* beta-Ge3N4 (P63/m), (0001) surface, 7.7 Å film: HSE06 hybrid DFT ionization energy 6.70 eV
* Bi₄Se₂S (C2/m): r²SCAN+D3(BJ) density of states within about 0.4 eV of the Fermi level 0.134 states/eV per atom